DFT results

cubic Be4SeS3 (space group P-43m) was studied in PET-OMat-S (machine-learned potential), where its mixing enthalpy with respect to F-43m BeSe and F-43m BeS equals 12.09 meV atom⁻¹.